DFT results

- PtSnTe (100) surface [#29], 6.5 Å film: HSEsol ionization energy 4.57 eV
- GeSiO4 [Cmmm], (010) surface, 6.1 Å film: DFT-PBEsol ionization energy 8.00 eV
- Li$_{2}$PbGeSe$_{4}$ (100) surface [#121], 3.4 Å film: optPBE-vdW ionization energy 5.84 eV
- Ra2PdO3 [Immm], (001) surface, 13.5 Å film: DFT (r2SCAN) ionization energy 2.08 eV